Calculated properties

formula; symmetry; method; V/N [A^3/atom]
Te4VW; Amm2; rVV10; 26.7